compound & symmetry & method & bulk modulus [GPa] \\
\hline
ordered W$_{0.5}$Mo$_{0.5}$N & No. 194 & PET-MAD-S 1.6 (machine-learned potential) & 306 \\
ordered Mg$_{2}$Ge$_{0.5}$Si$_{0.5}$O$_{4}$ & No. 216 & rigid-ion Morse (force field) & 174 \\